Computed values

1. AuPt2Fe(110) slab [P4/mmm], 3.9 Å film: v2-sregTM electron work function 5.30 eV
2. ZnIrTaMg(110) slab [F-43m], 8.9 Å film: GAM electron work function 4.21 eV
3. Cu2Ni3Ru(11-20) slab [P3m1], 7.6 Å film: HISS (remark: doubtful) electron work function 4.17 eV
4. ZrIn3, (100) film, about 11 Å thick, with Pb for the outermost In: DFT-HSE06 electron work function 3.83 eV
5. BiMg5, (10-10) slab, about 8 Å thick ({11-20} on the underlying hexagonal axes), with Cd for the outermost Mg: DFT (LDA) electron work function 4.02 eV
6. Sn2Pd4Ca3(010) slab [C2/m], 9.0 Å film: vdW-DF2 electron work function 4.25 eV
7. BaSnCuSe3, (001) film, about 9 Å thick (on the ordered crystal's own axes): DFT-PBEsol electron work function 4.78 eV
8. Sn2Sc6O, (0001) slab, about 10 Å thick (on the ordered crystal's own axes), with Y for the outermost Sc: MS-PBEl electron work function 3.30 eV